An ordered monolayer of the thiol C12H26S (R-SH → RS* + ½ H2, R = dodecyl) on clean W(110) (4.04 × 10¹⁴ molecules/cm², 2 per cell) was studied in optB88-vdW on rev-vdW-DF2 geometries (remark: this kind of calculation missed its lab check; such changes were mostly too negative; noisy by about 0.05 eV), where its change in work function after coating (Δφ) equals -2.03 eV. Within LAK on r²SCAN geometries, an H atom (neighbours Zn at 1.69 Å (which has 4 O), In at 2.20 Å (5 O); nearest O at 2.42 and 2.42 Å) with the most spin in its sphere at interstitial H (charge 0; as H on metal; nearest metals Zn at 1.7 Å, In at 2.2 Å, Zn at 2.6 Å, Ga at 3.0 Å and Ga at 3.2 Å) in amorphous In-Ga-Zn oxide (In:Ga:Zn = 5:1:3) (remark: a learned potential made the glass; the structure isn't a minimum in HSE06; this form is never the stable one in HSE06) is found to have a ¹H a_iso of 850 MHz, a principal ¹H hyperfine coupling constant of least magnitude of 847 MHz, a principal value of A(¹H) with the second-largest magnitude of 850 MHz and a ¹H A-tensor principal value (largest by absolute value) of 855 MHz.